Within r²SCAN, Ni6AlGe (P4/mmm, #123) is found to have a mean Bader atomic volume of nickel of 11.8 Å^3, a mean Bader atomic volume of aluminum of 5.1 Å^3 and a mean Bader atomic volume of germanium of 12.4 Å^3. Within r²SCAN, Sc6VBi2 (P-62m) is found to have a mean Bader atomic volume of scandium of 15.0 Å^3, a mean Bader atomic volume of vanadium of 41.0 Å^3 and a mean Bader atomic volume of bismuth of 41.9 Å^3. Ca3Pt2Au (Cmmm, #65) was studied in r²SCAN, where its mean Bader atomic volume of calcium equals 12.9 Å^3, its mean Bader atomic volume of platinum equals 30.8 Å^3 and its mean Bader atomic volume of gold equals 30.0 Å^3. PrMnB4 (Pbam) was studied in r²SCAN, where its mean Bader atomic volume of praseodymium equals 16.4 Å^3, its mean Bader atomic volume of manganese equals 10.2 Å^3 and its mean Bader atomic volume of boron equals 9.4 Å^3. Fe2CrGe (F-43m, #216) was studied in r²SCAN, where its mean Bader atomic volume of iron equals 11.8 Å^3, its mean Bader atomic volume of chromium equals 10.8 Å^3 and its mean Bader atomic volume of germanium equals 15.6 Å^3. Within r2SCAN+rVV10, KSrInCl6 (P-31c, #163) is found to have a mean Bader atomic volume of potassium of 21.7 Å^3, a mean Bader atomic volume of strontium of 19.2 Å^3, a mean Bader atomic volume of indium of 13.5 Å^3 and a mean Bader atomic volume of chlorine of 35.7 Å^3. Within r²SCAN, Pd8SnSb2 (Cm, #8) is found to have a mean Bader atomic volume of palladium of 16.8 Å^3, a mean Bader atomic volume of tin of 16.2 Å^3 and a mean Bader atomic volume of antimony of 17.5 Å^3. Within r²SCAN, sodium thallide (Cmcm, #63) is found to have a mean Bader atomic volume of sodium of 11.8 Å^3 and a mean Bader atomic volume of thallium of 47.1 Å^3. Within r2SCAN+U, Ag3CoF6 (Immm, #71) is found to have a mean Bader atomic volume of silver of 19.6 Å^3, a mean Bader atomic volume of cobalt of 6.8 Å^3 and a mean Bader atomic volume of fluorine of 12.4 Å^3. Mn2FeAlC (P4/mmm, #123) was studied in r²SCAN, where its mean Bader atomic volume of manganese equals 12.2 Å^3, its mean Bader atomic volume of iron equals 12.6 Å^3, its mean Bader atomic volume of aluminum equals 12.9 Å^3 and its mean Bader atomic volume of carbon equals 9.8 Å^3. Within r2SCAN+rVV10, C18H14Cl2N2Pt (C2/c) is found to have a mean Bader atomic volume of nitrogen of 11.3 Å^3, a mean Bader atomic volume of hydrogen of 6.1 Å^3, a mean Bader atomic volume of platinum of 20.9 Å^3, a mean Bader atomic volume of carbon of 10.8 Å^3 and a mean Bader atomic volume of chlorine of 30.6 Å^3. Within r²SCAN, K2PrZr(PO4)3 (P213) is found to have a mean Bader atomic volume of potassium of 21.6 Å^3, a mean Bader atomic volume of praseodymium of 18.1 Å^3, a mean Bader atomic volume of zirconium of 10.1 Å^3, a mean Bader atomic volume of phosphorus of 2.8 Å^3 and a mean Bader atomic volume of oxygen of 17.6 Å^3.